{"compound": "NdPdSb2", "space_group": "P4/nmm", "system": "platinum atom occupying a palladium lattice site, dopant: Pt, 25%", "method": "HSE", "density of states within about 0.4 eV of the Fermi level [states/eV per atom]": 0.480, "spin polarisation near the Fermi level [%]": 1.80, "net spin moment of the cell [μB]": 13.05, "largest spin moment on one atom [μB]": 3.092}
{"compound": "Al2Se3 (dialuminum triselenide)", "space_group": "P3m1", "system": "nanosheet, 1-layer", "method": "HSE06+D3(BJ)", "calculated smallest direct gap [eV]": 2.665, "experiment": "bulk Al2Se3 (defect wurtzite, P63mc): band gap 3.1 eV (300 K)"}